{"formula": "pyrochlore Mn2In2O7", "xc": "r2SCAN+U", "density [g/cm³]": 6.50, "energy above competing phases [meV/atom]": -26}
{"formula": "Sc2Fe3Ga4", "sg": "#36", "case": "no spin", "xc": "DFT-r2SCAN", "formation energy [eV per atom]": -0.13}
{"formula": "Sr2CaMoO6", "sg": "#14", "case": "(001) face", "xc": "DFT-r2SCAN", "surface energy [J/m²]": 1.02}
{"formula": "Ca4SbAsO", "sg": "#107", "xc": "r2SCAN+rVV10", "density [g/cm³]": 3.69, "energy above competing phases [meV/atom]": 2, "cohesive energy [eV/atom]": 4.44}